Simulation summary

When rhombohedral ZnMnTi₂O₆ (zinc manganese titanium oxide) (R3, #146) is calculated with Meep, on r2SCAN+U with the gap of HSE06, the wire-grid extinction ratio at 248 nm is 17.1 dB and the wire-grid transmittance at 248 nm is 53 %.